Simulation summary

Within hybrid DFT (HSE06), the neutral V_{Ag} defect in AuAgK4P2 in #12 (32 atoms per supercell) is found to have a calculated maximum gap around the Fermi energy of 0.739 eV, a calculated gap between the highest occupied and lowest unoccupied levels of 0.145 eV, a cell spin magnetic moment of 1 μB and a maximum site-projected spin moment of 0.233 μB. Within DFT (r2SCAN), A15 PdV3 is found to have a density of electronic states g(E) within roughly 0.4 eV on either side of the Fermi level of 1.280 states/eV per atom. Within DFT (r2SCAN), Pt2Mg5 in #15 is found to have a shortest interatomic distance of 2.659 angstrom. MnFe4Ni in Amm2 was studied in hybrid DFT (HSE06), where its net magnetization equals 2.65 μB/atom. Within PET-OMat-S (machine-learned potential), NiCoZr2 in #11 (remark: without LO-TO splitting) is found to have an ω_max(Γ) of 212 cm⁻¹. Within PBEsol+D3(BJ), KBH4 (100) in #137 (9.3 Å thick film) (remark: doubtful: it includes the strain energy of another functional's geometry) is found to have a γ_surf of 0.36 J/m². Within DFT (r2SCAN), Rh3W (111) in #221 (11.0 Å thick film) is found to have a mean nearest-neighbour (NN) spacing of 2.604 angstrom, a distance between the top and bottom atomic planes of the slab of 8.784 angstrom and a shortest interatomic distance of 2.552 angstrom. The (100) surface of MgBeZn2O4 in I-42m (8.8 Å film) was studied in DFT (PBEsol), where its conduction band minimum below the vacuum level equals 5.41 eV. GaIn5TeSe5 in #8 was studied in rVV10, where its Hill-averaged shear modulus G_H equals 13.02 GPa, its Young's modulus (Voigt–Reuss–Hill average) equals 33.60 GPa and its Poisson's ratio (Voigt–Reuss–Hill average) equals 0.290. Within DFT (PBEsol), CaSrBa4O6 in #12 is found to have a formation energy from the elements of -2.69 eV atom⁻¹. The neutral Cr_{Mg} defect (next to 1 Cr, 1 Ga and 10 Mg) in GaCrMg14 in #187 (pure-element reservoirs, 32-atom supercell) was studied in DFT (LDA) (remark: doubtful: it includes the strain energy of another functional's geometry), where its defect formation enthalpy ΔH_f equals 5.92 eV. The neutral In_{Pd} defect (site 1 of 3) in InPd3Mg4 in #123 (32 atoms per supercell) was studied in DFT (r2SCAN), where its average outward breathing displacement of the defect's nearest neighbours equals 0.139 angstrom and its largest displacement of a host atom equals 0.139 angstrom. CoRh2Fe (100) in #119 (5.5 Å thick film) was studied in BLYP, where its net magnetization equals 1.44 μB/atom. GaCo5Mn6 in #65 was studied in DFT (r2SCAN), where its density of electronic states g(E) within roughly 0.4 eV on either side of the Fermi level equals 0.633 states/eV per atom, its spin polarization around the Fermi energy equals 22.74 % and its maximum site-projected spin moment equals 3.369 μB. The (110) surface of Ta3NbMo2 in P4/mmm (9.1 Å film) was studied in DFT (PBEsol), where its density of electronic states g(E) within roughly 0.2 eV on either side of the Fermi level equals 0.995 states/eV per atom. Pd2Co (001) in #139 (22.2 Å thick film) was studied in DFT (PBEsol), where its net magnetization equals 0.90 μB/atom. The neutral V_{O} defect (site 3 of 6) in Sn3ZnMgO8 in #8 (26 atoms per supercell) was studied in hybrid DFT (HSE06), where its average outward breathing displacement of the defect's nearest neighbours equals -0.049 angstrom and its largest displacement of a host atom equals 0.171 angstrom. The Nb_{V} defect in VCaB4 in #191 (substitution level 1/4) was studied in optB88-vdW (remark: doubtful: it includes the strain energy of another functional's geometry), where its substitution energy equals -0.04 eV. Ga2BN3 (100) in #44 (7.4 Å thick film) was studied in vdW-DF2, where its calculated minimum direct band gap equals 1.825 eV. Within DFT (r2SCAN), Ti4PbCaBa2O12 in #42 (remark: doubtful: the cell and its end members may not have kept one structure) is found to have an alloy formation enthalpy from the Pmm2 parent compounds BaPbTi2O6 and BaCaTi2O6 of 1.195 meV/atom. Ca3Pd2Ag7 in R-3m was studied in DFT (PBEsol), where its formation energy from the elements equals -0.29 eV atom⁻¹. Within hybrid DFT (HSE06), the C_{N} defect (next to 2 Mg and 2 Ta) in Ta2MgN4 in #63 (substitution level 1/24) is found to have a calculated maximum gap around the Fermi energy of 1.127 eV, a calculated gap between the highest occupied and lowest unoccupied levels of 1.127 eV, a cell spin magnetic moment of 1 μB and a maximum site-projected spin moment of 0.466 μB. The Sb_{Te} defect (site 3 of 8) in Hg7CdTe8 in #8 (substitution level 1/24) was studied in hybrid DFT (HSE06), where its calculated gap between the highest occupied and lowest unoccupied levels equals 0.000 eV. Within DFT (PBEsol), NiRu4Hf5 (110) in #123 (4.5 Å thick film) is found to have a γ_surf of 2.15 J/m². Ir3Ru in #123 was studied in optB86b-vdW, where its density of electronic states g(E) within roughly 0.4 eV on either side of the Fermi level equals 0.928 states/eV per atom. Within hybrid DFT (HSE06), GaCo4Se8 (001) in #216 (15.0 Å thick film) is found to have a density of electronic states g(E) within roughly 0.2 eV on either side of the Fermi level of 0.281 states/eV per atom. The neutral V_{Sc} defect (site 2 of 2) in AlSc4YN6 in #10 (24 atoms per supercell) was studied in DD-r2SCANH (remark: doubtful: the moment doesn't fit the electron count, so bands are partly filled on this k-mesh), where its calculated maximum gap around the Fermi energy equals 0.336 eV, its calculated gap between the highest occupied and lowest unoccupied levels equals 0.000 eV, its cell spin magnetic moment equals 2.25 μB and its maximum site-projected spin moment equals 0.542 μB. Within DFT (r2SCAN), the P_{N} defect (site 2 of 2) in TaTi2Zr3N6 in #12 (substitution level 1/18) is found to have a unit-cell edge length a of 5.500 angstrom, a lattice parameter b of 9.524 angstrom, a lattice parameter c of 5.487 angstrom, an average distance from the impurity site to the 6 nearest atoms of 2.401 angstrom and a change in average atomic volume of 3.101 %. Within r2SCAN+D3(BJ)-ATM, the (110) surface of Ca5AuZn4 in P4/mmm (7.6 Å film) is found to have a γ_surf of 0.87 J/m². Within PET-MAD-S 1.6 (machine-learned potential), the Cd_{Pt} defect in A15 PtV3 (substitution level 1/8) is found to have a substitution energy of 3.19 eV. Within DFT (PBEsol), WTa8 in #139 (remark: without LO-TO splitting) is found to have an ω_max(Γ) of 158 cm⁻¹. Ni substituting for Cr in WCrMn4 in F-43m (1 in 4) was studied in DFT (r2SCAN), where its substitution energy equals -0.38 eV.